| Compound | Space group | System | Theory | Mean density of states in a window of roughly ±0.2 eV centred on EF [states/eV per atom] |
|---|---|---|---|---|
| LiIr₃ | Imm2 | (100) facet, thickness t = 8.0 Å | PBEsol | 0.868 |